Compound	Space group	Functional	Average volume per atom [Å3/atom]
ordered NiGa0.75Al0.25	R3, no. 146	r2SCAN	12.2
LiGaI4	P21/c	r²SCAN+rVV10	35.9